[MACE-MPA-0 (machine-learned potential)] BeTeO4 in I-4: heat of formation = -1.55 eV atom⁻¹
[DFT-PBEsol] CoPtSi2Ge2 in R-3m: heat of formation = -0.40 eV atom⁻¹
[PET-OMat-S (machine-learned potential)] In2GaSb3 in Imm2, +3.6% uniaxial strain along [100], other dimensions held: strain energy = 8.909 meV/atom, uniaxial stress (+ tensile, − compressive) = 2.283 GPa
[PBE0@PBE] 2H-SnS2 in P-3m1: calculated smallest valence-to-conduction band gap at the same k-point = 3.450 eV [measured: smallest direct gap = 2.88 eV (CdI2 type, single crystal, forbidden direct transitions, optical absorption)]
[DFT (r2SCAN)] InAlN2 in P3m1 (remark: doubtful: it includes the strain energy of another functional's geometry): heat of formation = -0.73 eV atom⁻¹
[DFT-PBE] ZrTe2, sheet, +3% biaxial strain in its plane: wavenumber of the lowest-lying optical phonon at the Brillouin zone centre (negative if imaginary) = 96.28 cm^-1
[DFT-PBEsol] Ba2BiSbO6 in P4/mmm, +2.4% shear strain between [001] and [110]: avg. NN distance r_NN = 2.276 Å, shortest Bi–neighbor distance in the first coordination shell = 2.149 Å, distance from Bi to its farthest first-shell neighbor = 2.274 Å
[HSE06@PBE] Sr2AlNbO6 in P4/mmm, +1.5% uniaxial strain along [100], other dimensions held: calculated smallest valence-to-conduction band gap at the same k-point = 3.049 eV
[DFT (r2SCAN)] CoAg in P-6m2: magnetization M = 0.94 Bohr magnetons per atom
[PBE+D3] Al8Se5S3 in P3m1, on the lattice of Ga8Se5S3: electron effective mass m* = 0.53 m_0
[DFT (LDA)] GaAlSb2 in P3m1: wavenumber of the lowest-lying optical phonon at the Brillouin zone centre (negative if imaginary) = 41.40 cm^-1
[WC] GdCoNi4 in Cmmm, +1.5% uniaxial strain along [100], other dimensions held: DOS within ~0.2 eV of E_F = 1.199 states/eV per atom, degree of spin polarisation around E_F = -53.52 %, maximum local spin moment = 6.853 μ_B